Compound & Method & Remark & Result \\
\hline
ZnxCd1−xSe (x = 0.6875)/Zn0.5625Mg0.4375Se0.75Te0.25, strained to Zn0.75Cd0.25Se (001) & HSE06 with spin–orbit coupling & - & electron barrier from the first layer into the second 0.539 eV; hole barrier from the first layer into the second -0.131 eV; calculated first layer's gap 1.91 eV; calculated second layer's gap 2.32 eV \\
InAs1−xSbx (x = 0.125)/AlAs1−xSbx (x = 0.5), strained to GaSb (001) & HSE06 with spin–orbit coupling & - & electron barrier from the first layer into the second 1.05 eV; hole barrier from the first layer into the second 0.133 eV; calculated first layer's gap 0.135 eV; calculated second layer's gap 1.32 eV \\
In0.875Al0.125P/Al0.3125Ga0.6875As0.5625Sb0.4375 on InP(001) & HSE06 with spin–orbit coupling & - & electron barrier from the first layer into the second 0.222 eV; hole barrier from the first layer into the second -0.665 eV; calculated first layer's gap 1.57 eV; calculated second layer's gap 1.13 eV \\
GaSb/InxAl1−xAs (x = 0.5625), strained to GaSb (001) & HSE06 with spin–orbit coupling & - & electron barrier from the first layer into the second -0.376 eV; hole barrier from the first layer into the second 0.674 eV; calculated first layer's gap 0.589 eV; calculated second layer's gap 0.887 eV \\
BiAlxSc1−xO3 (x = 0.5)/NaSbO3, strained to SrTiO3 (001) & a dielectric-dependent hybrid with spin–orbit coupling & this method failed a lab check: barrier for electrons & electron barrier from the first layer into the second -1.51 eV \\
InxGa1−xAs (x = 0.5)/Al0.25Ga0.75As0.625Sb0.375, strained to In0.25Al0.75As (001) & HSE06 with spin–orbit coupling & - & electron barrier from the first layer into the second 0.611 eV; hole barrier from the first layer into the second -0.213 eV; calculated first layer's gap 0.727 eV; calculated second layer's gap 1.12 eV \\
PbTiO3/KTaxSb1−xO3 (x = 0.5), strained to Ba0.5Pb0.5TiO3 (001) & a dielectric-dependent hybrid with spin–orbit coupling & this method failed a lab check: barrier for electrons & electron barrier from the first layer into the second 1.15 eV \\
In0.3125Ga0.6875As0.75Sb0.25/AlAs0.125Sb0.875 on InP(001) & HSE06 with spin–orbit coupling & - & electron barrier from the first layer into the second 0.742 eV; hole barrier from the first layer into the second -0.0606 eV; calculated first layer's gap 0.495 eV; calculated second layer's gap 1.18 eV \\
NaSbO3/AgTaO3, strained to NdGaO3 (001) & a dielectric-dependent hybrid with spin–orbit coupling & this method failed a lab check: barrier for electrons & electron barrier from the first layer into the second 1.11 eV \\
In0.3125Ga0.6875As0.25Sb0.75/In0.125Al0.875As0.1875Sb0.8125 on GaSb(001) & HSE06 with spin–orbit coupling & - & electron barrier from the first layer into the second 0.790 eV; hole barrier from the first layer into the second 0.383 eV; calculated first layer's gap 0.313 eV; calculated second layer's gap 1.49 eV \\
β-Al0.25Ga1.75O3/β-Al1.5In0.5O3 on β-Al0.75In0.5Ga0.75O3(001) & a dielectric-dependent hybrid with spin–orbit coupling & - & electron barrier from the first layer into the second 0.644 eV; calculated first layer's gap 4.95 eV; calculated second layer's gap 5.99 eV \\
Al0.0625Ga0.9375As0.5625Sb0.4375/In0.4375Al0.1875Ga0.375As0.75Sb0.25, strained to InP (001) & HSE06 with spin–orbit coupling & - & electron barrier from the first layer into the second -0.226 eV; hole barrier from the first layer into the second 0.124 eV; calculated first layer's gap 0.764 eV; calculated second layer's gap 0.663 eV \\
In0.5625Al0.0625Ga0.375As/In0.4375Al0.4375Ga0.125As, strained to InP (001) & HSE06 with spin–orbit coupling & - & electron barrier from the first layer into the second 0.419 eV; hole barrier from the first layer into the second 0.183 eV; calculated first layer's gap 0.691 eV; calculated second layer's gap 1.29 eV \\
GaAs1−xPx (x = 0.1875)/InxAl1−xP (x = 0.1875), strained to In0.1875Al0.8125P (001) & HSE06 with spin–orbit coupling & - & electron barrier from the first layer into the second -0.354 eV; hole barrier from the first layer into the second 0.970 eV; calculated first layer's gap 1.62 eV; calculated second layer's gap 2.24 eV \\
β-(AlxGa1−x)2O3 (x = 0.25)/β-(AlxGa1−x)2O3 (x = 0.75), strained to β-Al0.25Ga1.75O3 (010) & a dielectric-dependent hybrid with spin–orbit coupling & - & electron barrier from the first layer into the second 0.993 eV; calculated first layer's gap 5.51 eV; calculated second layer's gap 6.71 eV \\
CaSnO3/PbHfxTi1−xO3 (x = 0.5), strained to La0.5Y0.5ScO3 (001) & a dielectric-dependent hybrid with spin–orbit coupling & this method failed a lab check: barrier for electrons & electron barrier from the first layer into the second 0.134 eV \\